{"formula": "Ga4Al2P3As3", "sg": "No. 6", "case": "neutral antisite aluminum on the arsenic sublattice (AlAs) (site 1 of 3), 24-atom cell, from the pure elements", "xc": "r²SCAN", "defect formation energy [eV]": 3.77}
{"formula": "HfNiGe", "sg": "No. 216", "case": "neutral nickel vacancy defect (VNi), 24-atom cell, from the pure elements", "xc": "PET-OMat-S (machine-learned potential)", "defect formation energy [eV]": 1.69}
{"formula": "β-TeI", "case": "neutral antisite iodine on the tellurium sublattice (ITe) (3-fold site), 24-atom cell, I-rich", "xc": "r2SCAN+D3(BJ)", "defect formation energy [eV]": 0.41}
{"formula": "Hf3NbV8", "sg": "No. 8", "case": "neutral hafnium vacancy defect (Va_Hf) (next to 3 Hf, 1 Nb and 12 V), 36-atom cell, from the pure elements", "xc": "r²SCAN", "defect formation energy [eV]": 3.71}
{"formula": "Ca2Ag3AlSn4", "sg": "No. 115", "case": "neutral interstitial silver (Ag_i), 30-atom cell, from the pure elements", "xc": "GGA-PBEsol", "defect formation energy [eV]": 1.25}
{"formula": "BaCaZnSb2", "sg": "No. 36", "case": "neutral antimony vacancy defect (VSb) (8-fold site), 30-atom cell, from the pure elements", "xc": "GGA-PBEsol", "defect formation energy [eV]": 2.73}
{"formula": "Rh3Al4", "sg": "No. 166", "case": "neutral hydrogen interstitial defect (H_i), 28-atom cell, Rh-rich", "xc": "HSE", "remark": "doubtful: it includes the strain energy of another functional's geometry", "defect formation energy [eV]": -0.03}
{"formula": "TiMo2TaS8", "sg": "P-6m2", "case": "neutral Mo vacancy, 36-atom cell, from the pure elements", "xc": "PET-OMat-S (machine-learned potential)", "remark": "doubtful: it includes the strain energy of another functional's geometry", "defect formation energy [eV]": 5.87}
{"formula": "Cs2ZnS2", "sg": "No. 72", "case": "neutral helium interstitial defect (He_i), 30-atom cell, from the pure elements", "xc": "GGA-PBEsol", "defect formation energy [eV]": 0.21}
{"formula": "Hf6NiTe2", "sg": "No. 157", "case": "neutral hafnium vacancy defect (VHf) (11-fold site), 27-atom cell, from the pure elements", "xc": "SevenNet-l3i5 (machine-learned potential)", "defect formation energy [eV]": 0.83}
{"formula": "Mn2PdAu3", "sg": "No. 65", "case": "neutral manganese vacancy defect (VMn), 36-atom cell, from the pure elements", "xc": "PET-OMat-S (machine-learned potential)", "defect formation energy [eV]": 0.64}
{"formula": "Mg3ScZn8", "sg": "No. 156", "case": "neutral zinc vacancy defect (VZn) (site 3 of 4), 36-atom cell, from the pure elements", "xc": "PET-OMat-S (machine-learned potential)", "defect formation energy [eV]": 0.86}
{"formula": "ordered Ga0.75Al0.25Se", "sg": "No. 186", "case": "neutral aluminum vacancy defect (VAl), 48-atom cell, from the pure elements", "xc": "r2SCAN+D3(BJ)-ATM", "remark": "doubtful: it includes the strain energy of another functional's geometry", "defect formation energy [eV]": 3.39}
{"formula": "MgSiO3", "sg": "No. 44", "case": "neutral antisite magnesium on the silicon sublattice (MgSi) (site 1 of 2), 30-atom cell, from the pure elements", "xc": "HSE", "remark": "doubtful: it includes the strain energy of another functional's geometry", "defect formation energy [eV]": 6.64}
{"formula": "Ba3As2P", "sg": "P-62m", "case": "neutral Ba vacancy (site 1 of 2), 36-atom cell, from the pure elements", "xc": "GGA-PBEsol", "defect formation energy [eV]": 3.84}
{"formula": "Hf2Ta2S5Se3", "sg": "P3m1", "case": "neutral Se vacancy (site 1 of 3), 36-atom cell, from the pure elements", "xc": "GAM", "remark": "doubtful: it includes the strain energy of another functional's geometry", "defect formation energy [eV]": 2.24}